## single CH4 molecule on free-standing monolayer hexagonal BN with a ten-atom hole made of two fused rings, each of the 8 atoms at its rim capped by one H, the relaxed defect's two sides differ, and one is called the upper
RPBE-D3(0) on r2SCAN+rVV10 geometries results
remark: r2SCAN+rVV10 missed its lab check on the few such cases measured; partly strain, at r2SCAN+rVV10's lattice constant
barrier to pass through the sheet from its deepest physisorption well: 0.28 eV